Cu2Pt6Zn [Fmmm]
functional: r2SCAN+SOC
electronic density of states near the Fermi level (within about 0.4 eV): 0.775 states/eV per atom

Ti8In2C3N3 [P-3m1], Al substituting for In, 12.5% Al
functional: r²SCAN
electronic density of states near the Fermi level (within about 0.4 eV): 0.328 states/eV per atom